DFT (PBEsol) gives Ni lattice sites left vacant at random in Al3Ni2 [P-3m1, trigonal] (6.0 defects per 100 lattice sites, i.e. 15% of the Ni sublattice) a typical nearest-neighbour Ni–Ni separation of 2.69 Å, a typical distance d(Ni–Al) to the closest Al atom of 2.40 Å and a typical nearest-neighbour Al–Al separation of 2.71 Å.